Calculated properties

Ga2CuSe4 (P-42m, #111) / r2SCAN meta-GGA / states at the Fermi level per eV per atom of its element (Cu 3d): 0.91 / states at the Fermi level per eV per atom of its element (Ga 4s): 0.008 / states at the Fermi level per eV per atom of its element (Ga 4p): 0.037 / states at the Fermi level per eV per atom of its element (Se 4p): 0.74